Computed values

Task: estimate the GGA-PBEsol result for ThSiSe (space group I4/mmm, no. 139).
Answer: mean density of states in a window of roughly ±0.4 eV centred on E_F 0.228 states/eV per atom